Calculated properties

ordered Ge₀.₂₅Si₀.₇₅ (space group P2/m, no. 10), biaxially strained by -1.5% in the (010) plane by GFN1-xTB (tight binding) -> strain energy 5.158 meV/atom, mean in-plane normal stress in the tension-positive convention -2.451 GPa
RbSiH₃ (space group P2₁/m, no. 11) by DFT-HSE06 (remark: doubtful: two programs disagree under PBEsol) -> lattice constant b 5.572 angstrom, unit-cell parameter c 7.185 angstrom
BeAg₂PbSe₄ (space group I4̄, no. 82) by DFT-PBEsol -> frequency of the lowest Γ-point optical mode (negative values denote imaginary frequencies) 29.30 cm^-1
Nb₃Ge₅As (space group C2, no. 5) by DFT-PBEsol -> average DOS within approximately ±0.2 eV of the Fermi level 0.352 states/eV per atom